Calculated properties

1. CpTiCl3* + AlH(CH3)2* → CpTiCl2* + AlH(CH3)2Cl* on the Al-terminated Al3Ti(110) surface: rev-vdW-DF2 (remark: this method missed its lab check) activation barrier with respect to the separately adsorbed reactants 0.03 eV
2. O vacancy occupied by two H in amorphous In-Ga oxide with In:Ga = 1:5, site-averaged value: DD-PBE0 + transition-state theory with r²SCAN prefactors (remark: a learned potential made the glass; not checked against measurements) log10 rate constant (s⁻¹) for the lowest-barrier conversion of two metal-bound H into one metal-bound H and a hydroxyl, q = 0, T = 100 °C -2.4, log10 rate constant (s⁻¹) for the lowest-barrier conversion of two metal-bound H into one metal-bound H and a hydroxyl, q = 0, T = 250 °C 2.0, log10 rate constant (s⁻¹) for the lowest-barrier conversion of two metal-bound H into one metal-bound H and a hydroxyl, q = 0, T = 400 °C 4.5
3. Cl-terminated Si(001)-2×1 (except at the reaction site), reaction SiH3Cl(g) → SiH2Cl* + H* (dissociative adsorption) at the two atoms of one dimer (bare Si and bare Si), A_cell = 2.36 nm²: r²SCAN+rVV10 length of the new Si-Si bond in the product 2.36 Å, H–Si interatomic distance for the new bond in the product structure 1.49 Å
4. fragmentation of a C6 chain adsorbed on Rh(111) into surface-bound CCCCC and an adsorbed carbon monomer, chain-C6: a chain of bare carbon atoms: harmonic transition-state theory on optB88-vdW//rev-vdW-DF2 (remark: the same calculation in rev-vdW-DF2 missed its lab check on barriers) log10(kf/s⁻¹) at 200 °C -1.5, log10(kf/s⁻¹) at 300 °C 0.9, log10(kf/s⁻¹) at 400 °C 2.5, log10 kb (s⁻¹ per site, unit coverages) at 300 °C 0.5
5. pristine Ta(110), ordered monolayer of the thiol C12H26S (R-SH → RS* + ½ H2, R = dodecyl), 2-molecule cell, 5.21 molecules/nm²: optB88-vdW on rev-vdW-DF2 geometries (remark: this kind of calculation missed its lab check; such changes were mostly too negative; noisy by about 0.05 eV) ΔWF upon coating -2.34 eV
6. single Ag atom on free-standing ML 1H-WS2 with an in-plane S divacancy, both vacancies in the top face at adjacent sites: rev-vdW-DF2 on r²SCAN+rVV10 geometries (remark: not checked against measurements) crossing barrier from the upper face to the lower face, with the landed adatom as initial state 5.95 eV, Ea for penetration of the sheet from below, from the landing site 4.58 eV
7. gas-phase dissociative ionization e⁻ + InCl2(OPh) → InCl(OPh)⁺ (rearranged) + Cl + 2 e⁻: PBE0-D3(BJ)//ωB97X-D3(BJ) (remark: not checked against measurements) thermodynamic threshold energy at 0 K 11.03 eV
8. Ru2Al3 in I4/mmm, Cl on Al's site, the 2a Al site: GGA-PBEsol (remark: not checked against measurements) formation energy above that of the most favorable Cl site, at the Ru-rich extreme where the formation energy of a native defect falls to zero 1.82 eV, formation energy above that of the most favorable Cl site, at the Al-rich extreme where the formation energy of a native defect falls to zero 1.97 eV, defect formation energy relative to the lowest-energy Cl site, with chemical potentials halfway between their extremes 1.82 eV